r2SCAN+D4 predicts that the (10-14) surface plane of Bi3Sb4 (space group R-3m) has a γ_surf of 0.38 J m-2.
r²SCAN predicts that the (40-1) surface plane of Ga3InO6 (space group Cm) has a γ_surf of 1.00 J m-2.
r²SCAN gives the (120) surface plane of Al3ZnAs3S (space group Pmn21) a γ_surf of 0.69 J m-2.
r²SCAN predicts that the (2-1-11) surface of Zr3TiTa16N24 (space group P312) has a γ_surf of 2.52 J m-2.
GGA-PBEsol predicts that the (100) surface of Nb6InSb (space group Pm-3) has a γ_surf of 2.16 J m-2.
r²SCAN predicts that the (010) surface plane of Sc2LuLaO6 (space group Pmc21) has a γ_surf of 1.29 J m-2.
r2SCAN+rVV10 predicts that the (100) surface plane of (C2H6)(CH4)(HCl)2(PCl2F) (space group P-1) has a γ_surf of 0.06 J m-2.
r2SCAN+U predicts that the (001) surface plane of orthoferrite YFO has a γ_surf of 1.48 J m-2.
GGA-PBEsol gives the (112) surface plane of Ir2Zr2GeTe (space group P-4m2) a γ_surf of 1.76 J m-2.
r²SCAN predicts that the (10-10) surface plane of In3Na2Ge3 (space group P63cm) has a γ_surf of 0.47 J m-2.
r²SCAN predicts that the (01-15) surface of Ca2Ir3In (space group R-3m) has a γ_surf of 1.26 J m-2.
r²SCAN gives the (100) surface of BaCa3Sc2Ta2O12 (space group Pn-3) a γ_surf of 1.33 J m-2.
r²SCAN gives the (100) surface plane of SnMg2As2Se (space group I-4m2) a γ_surf of 0.67 J m-2.
r²SCAN gives the (112) surface plane of AlIn2AuPd2Ti3Li2 (space group I-4m2) a γ_surf of 1.51 J m-2.
r²SCAN predicts that the (100) surface plane of Si12C13P (space group I-4) has a γ_surf of 2.99 J m-2.
r²SCAN gives the (001) surface of Lu2O3 (space group Pbcn) a γ_surf of 1.50 J m-2.
r2SCAN+rVV10 predicts that the (110) surface plane of MgCs2GeTe4 (space group I-42m) (remark: may be polar) has a γ_surf of 0.67 J m-2.
r2SCAN+U predicts that the (11-20) surface of CrHfSbO6 (space group P-31c) has a γ_surf of 1.65 J m-2.
r²SCAN predicts that the (111) surface plane of Tc2TiSi (space group Fm-3m) has a γ_surf of 2.57 J m-2.
r²SCAN predicts that the (001) surface plane of Al5ZrHfSi (space group Pmma) has a γ_surf of 1.23 J m-2.
r²SCAN predicts that the (010) surface plane of Ca3Hf2Ge2Mo3O20 (space group C2/c) has a γ_surf of 0.47 J m-2.
r²SCAN predicts that the (101) surface plane of Rh2NiY3 (space group Pnma) (spin-paired calculation) has a γ_surf of 1.29 J m-2.
r²SCAN gives the (101) surface plane of Sn4S5 (space group I4/m) a γ_surf of 0.11 J m-2.
r²SCAN predicts that the (121) surface plane of BeSiO3 (space group Ibam) has a γ_surf of 1.59 J m-2.
r2SCAN+U+rVV10 predicts that the (010) surface of Rb2WOF6 (space group Cm) has a γ_surf of 0.26 J m-2.
r²SCAN predicts that the (10-1) surface plane of Mn3LiGe2Te6 (space group C2/m) has a γ_surf of 0.29 J m-2.
r²SCAN predicts that the (10-13) surface plane of Zn2Mo (space group P63/mmc) has a γ_surf of 2.00 J m-2.
r²SCAN gives the (201) surface plane of TbTeF (space group P213) a γ_surf of 0.59 J m-2.
r²SCAN gives the (10-17) surface of ScZrGeTe (space group R3m) a γ_surf of 0.87 J m-2.
r²SCAN predicts that the (201) surface plane of BiInLiNa (space group P4/nmm) (remark: perhaps lowered by a distortion) has a γ_surf of 0.38 J m-2.
r2SCAN+rVV10 gives the (20-25) surface plane of Bi2SnSb2 (space group R-3m) a γ_surf of 0.40 J m-2.
r2SCAN+rVV10 gives the (301) surface of SF4 (space group Fdd2) a γ_surf of 0.10 J m-2.